Task: estimate the r2SCAN result for ZnCd3Ti4B7 (space group P-3m1).
Answer: Wulff-shape surface energy Σγ_hkl A_hkl/ΣA_hkl 0.64 J/m², Wulff area fraction of the main facet family 82 %, flatness of the Wulff polyhedron 9.05, elongation of the equilibrium crystal shape 1 and equilibrium crystal shape (ECS) sphericity Ψ 0.47